{"formula": "Pd2FeCo", "sg": "Imm2", "xc": "DFT-LDA", "remark": "without LO-TO splitting", "highest zone-center phonon frequency [cm-1]": 298}
{"formula": "Ag3Cl5", "sg": "C2/m", "case": "+3% uniaxial strain along [010], other dimensions held", "xc": "HSE", "calculated band gap [eV]": 0.00}
{"formula": "monoclinic PtS6Te2", "sg": "C2/m", "case": "+0.75% strain applied along the [010] axis", "xc": "HSE06+D3", "calculated smallest direct gap [eV]": 1.514, "energy relative to the unstrained cell [meV/atom]": 0.420, "uniaxial stress, positive in tension [GPa]": 0.847}
{"formula": "Co2Ni2SnSi", "sg": "Pmc21", "xc": "BEEF-vdW", "density of states within about 0.4 eV of the Fermi level [states/eV per atom]": 0.883, "spin polarisation near the Fermi level [%]": -28.66, "largest spin moment on one atom [μB]": 0.511}
{"formula": "hexagonal Al2B6Cd", "sg": "P6/mmm", "xc": "HSE", "calculated band gap [eV]": 0.00}
{"formula": "Zr3Se2Te4", "sg": "P-3m1", "xc": "vdW-DF3-opt1", "volume [Å³/atom]": 27.6}
{"formula": "Rb2LaYO4", "sg": "P2/m", "xc": "SevenNet-0+D3(BJ) (machine-learned potential)", "bulk modulus [GPa]": 76}
{"formula": "monoclinic cobalt phosphoselenide", "sg": "P2_1/c", "case": "under biaxial strain of +2.4% in the (100) plane, other dimensions fixed", "xc": "r²SCAN", "calculated band gap [eV]": 0.18}
{"formula": "tetragonal AuSc2Tl", "sg": "P4/mmm", "xc": "GGA-PBEsol", "volume [Å³/atom]": 20.7}
{"formula": "TaTiCo6", "sg": "Pmm2", "case": "-1% biaxial strain in the (001) plane", "xc": "GGA-PBEsol", "lattice constant a [Å]": 4.016, "lattice constant b [Å]": 4.982, "lattice constant c [Å]": 4.557, "density [g/cm³]": 10.61, "mean distance to the nearest neighbour [Å]": 2.443, "shortest distance from Ti to its first shell of neighbours [Å]": 2.486}
{"formula": "chalcopyrite copper gallium telluride", "case": "+3% strain applied along the [100] axis", "xc": "PET-OMat-S (machine-learned potential)", "volume [Å³/atom]": 28.5}
{"formula": "monoclinic Al4AsGa4PSb6", "sg": "Cm", "case": "pressure: 6 GPa", "xc": "GGA-PBEsol", "density of states within about 0.4 eV of the Fermi level [states/eV per atom]": 0.056}